Calculated properties

We ran rev-vdW-DF2 on the reaction HCN* → CH* + N* on Co/Si-terminated CoSi2(110) (remark: not checked against measurements) and found that its reaction energy (each species adsorbed separately) is -0.21 eV.